## germanium(IV) nitride [Cm, No. 8]
DFT (r2SCAN) results
E_f: 0.1 eV/atom
expt.: Ge3N4 (phase not stated): formation enthalpy = -63 kJ/mol

## Mn3Nb2Zn [P63/mmc, No. 194]
DFT (r2SCAN) results
E_f: -0.1 eV/atom

## NaAg2F6 [C2/c]
hybrid DFT (HSE06) results
maximum magnetic moment on an individual atom: 0.55 μ_B
μ_0M: 0.00 T
FM stabilisation energy against the most favourable competing order: -1 meV per magnetic atom

## CCr3Mn3 [Fd-3m, No. 227]
DFT (r2SCAN) results
E_f: 0.1 eV/atom

## Fe3Zr [R3m, No. 160]
DFT (r2SCAN) results
E_f: -0.1 eV/atom

## Hg3K6PbSn2 [Cmcm, No. 63]
HSE06 with spin-orbit coupling results
minimum direct gap minus fundamental gap from HSE06 with spin-orbit coupling: 0.09 eV
SOC-induced band gap narrowing (HSE06): -0.48 eV
HSE06 band gap without SOC: 0.00 eV

## AgFeO4Se [P-1, No. 2]
r2SCAN+U+rVV10 results
ρ: 5.19 g/cc

## MnBe2 [Fd-3m]
DFT (r2SCAN) results
maximum magnetic moment on an individual atom: 3.08 μ_B
μ_0M: 0.00 T
magnitude of the spin polarisation P at the Fermi energy: 0.00 %
FM stabilisation energy against the most favourable competing order: -200 meV per magnetic atom

## FeGa4 [Im-3m]
DFT (r2SCAN) results
ρ: 6.53 g/cc
cohesive energy per atom: 3.28 eV/atom
electronic density of states at the Fermi level N(E_F): 0.286 per eV per atom

## Li2MgHfO4 [I-4m2]
the RPA on the volume (on r2SCAN's orbitals) results
V_0 (RPA): 9.76 Å3/atom

## CuFeO5Rh2 [P63/mmc, No. 194]
r2SCAN+U+rVV10 results
volume: 11 Å3/atom

## Bi4Cu2Sn2Sr [P21/m, No. 11]
DFT (r2SCAN) results
volume: 29 Å3/atom

## 3R-niobium disulphide [R3m, No. 160]
r2SCAN+rVV10 results
ρ: 4.40 g/cc
decomposition energy (negative if stable): 0 meV/atom
expt.: density = 4.4 g/cm³ (rhombohedral, 298 K)

## GeSb4Se4 [P-3m1, No. 164]
r2SCAN+D4 results
ρ: 5.87 g/cc
decomposition energy (negative if stable): 38 meV/atom
electronic density of states at the Fermi level N(E_F): 0.01 per eV per atom

## Co2Ru5 [Cmc21, No. 36]
DFT (r2SCAN) results
remark: the magnetic order is undecided
total magnetic moment per atom: 0.6 μB per atom

## Cu2Au4O3 [P42/nnm]
DFT (r2SCAN) results
total magnetic moment per atom: 0.0 μB per atom